Task: estimate the PBEsol on HSE06 geometries result for the Si–W complex (Si_Hf–W_Hf) in monoclinic hafnium oxide [No. 14] (charge +1, spin 1/2, about C1 symmetry, nucleus: Hf with 7 O at 2.06 to 2.28 Å, 3.43 Å from the atom with the most spin) (remark: hardly checked against measurements for such a metal; the isotropic part lacks core polarization).
Answer: Hf-177 isotropic HFCC 30.4 MHz and ¹⁷⁷Hf anisotropic hyperfine parameter b (A∥ = a + 2b) 0.68 MHz